Crystal, Space group, Case, Theory, Result
Pt2Co3Ni2Al7, P2/m, +4.5% shear strain between [010] and [100], PBEsol+DMFT, largest lasting moment of a d shell in the paramagnet 0.381 μB; largest instantaneous moment of a d shell 1.345 μB; mass enhancement of the quasiparticles 1.499
Ru4FeGa5, P4/mmm, -, PBEsol+DMFT, largest lasting moment of a d shell in the paramagnet 1.698 μB; largest instantaneous moment of a d shell 2.247 μB; mass enhancement of the quasiparticles 2.266
Co1 Y1, Cmcm, -, PBEsol+DMFT, largest lasting moment of a d shell in the paramagnet 0.224 μB; largest instantaneous moment of a d shell 1.445 μB; mass enhancement of the quasiparticles 1.396
Fe2 Nb3 Ni1, I4/mmm, -, PBEsol+DMFT, largest lasting moment of a d shell in the paramagnet 0.957 μB; largest instantaneous moment of a d shell 1.913 μB; mass enhancement of the quasiparticles 1.986
RuAl2, Fddd, -2% biaxial strain in the (001) plane, PBEsol+DMFT, largest lasting moment of a d shell in the paramagnet 0.000 μB; largest instantaneous moment of a d shell 1.392 μB
Ag4 Fe1 Sc5, P4/mmm, -, PBEsol+DMFT, largest lasting moment of a d shell in the paramagnet 0.256 μB; largest instantaneous moment of a d shell 1.688 μB; mass enhancement of the quasiparticles 1.054
Cl1 Cu1 I1, P-1, -, PBEsol+DMFT, largest lasting moment of a d shell in the paramagnet 0.014 μB; largest instantaneous moment of a d shell 0.301 μB; mass enhancement of the quasiparticles 1.002
Al2 Nb1, P6_422, -, PBEsol+DMFT, largest lasting moment of a d shell in the paramagnet 0.183 μB; largest instantaneous moment of a d shell 1.792 μB; mass enhancement of the quasiparticles 1.120
Mn1 Rh3 Sc2, P-3m1, -, PBEsol+DMFT, largest lasting moment of a d shell in the paramagnet 4.009 μB; largest instantaneous moment of a d shell 4.103 μB
Fe1 Mn2 Ni2 Pt1, P4mm, -, PBEsol+DMFT, largest lasting moment of a d shell in the paramagnet 3.616 μB; largest instantaneous moment of a d shell 3.762 μB
Ni6ZnGe, P-6m2, on the lattice of Ni6ZnSn, PBEsol+DMFT, largest lasting moment of a d shell in the paramagnet 0.197 μB; largest instantaneous moment of a d shell 1.008 μB; mass enhancement of the quasiparticles 1.906
La2CrAlO6, P4/mmm, on the lattice of Ac2CrAlO6, PBEsol+DMFT, largest lasting moment of a d shell in the paramagnet 2.868 μB; largest instantaneous moment of a d shell 3.018 μB
Ba3 Fe1 O9 Sn2, P-3m1, -1.6% axial strain in the [11-20] direction, PBEsol+DMFT, largest lasting moment of a d shell in the paramagnet 3.890 μB; largest instantaneous moment of a d shell 4.022 μB
As3 Mn1 Pd4 Y2, P-4m2, -, PBEsol+DMFT, largest lasting moment of a d shell in the paramagnet 3.965 μB; largest instantaneous moment of a d shell 4.050 μB
Cr3 O5 Sr2, Cmmm, -, PBEsol+DMFT, largest lasting moment of a d shell in the paramagnet 3.833 μB; largest instantaneous moment of a d shell 3.902 μB
Pd6 Sb1 Te2, I4mm, -1% (001) biaxial strain, PBEsol+DMFT, largest lasting moment of a d shell in the paramagnet 0.033 μB; largest instantaneous moment of a d shell 0.719 μB; mass enhancement of the quasiparticles 1.040
kotulskite (PdTe), P63/mmc, -, PBEsol+DMFT, largest lasting moment of a d shell in the paramagnet 0.026 μB; largest instantaneous moment of a d shell 0.747 μB; mass enhancement of the quasiparticles 1.032
Lu1 Ni2 O6 Ta1, R3, -, PBEsol+DMFT, largest lasting moment of a d shell in the paramagnet 1.873 μB; largest instantaneous moment of a d shell 1.914 μB
Ge1 Pd1 S2 Se1, C2/m, -0.75% (010) biaxial strain, PBEsol+DMFT, largest lasting moment of a d shell in the paramagnet 0.000 μB; largest instantaneous moment of a d shell 0.813 μB
In3 Pd4, I4/mmm, at the lattice parameters of Ag4In3, PBEsol+DMFT, largest lasting moment of a d shell in the paramagnet 0.007 μB; largest instantaneous moment of a d shell 0.627 μB; mass enhancement of the quasiparticles 1.007
Cr1 O4 W1, P-1, -, PBEsol+DMFT, largest lasting moment of a d shell in the paramagnet 2.919 μB; largest instantaneous moment of a d shell 3.074 μB
Ag1 Hf1 Ti1, P4/mmm, -, PBEsol+DMFT, largest lasting moment of a d shell in the paramagnet 0.107 μB; largest instantaneous moment of a d shell 1.651 μB; mass enhancement of the quasiparticles 1.092
Co1 Mn1 Rh1 Si1, F-43m, -, PBEsol+DMFT, largest lasting moment of a d shell in the paramagnet 3.585 μB; largest instantaneous moment of a d shell 3.734 μB
Fe2 Se6 Sr1, P-31m, at 0.5 GPa, PBEsol+DMFT, largest lasting moment of a d shell in the paramagnet 1.303 μB; largest instantaneous moment of a d shell 2.090 μB; mass enhancement of the quasiparticles 2.476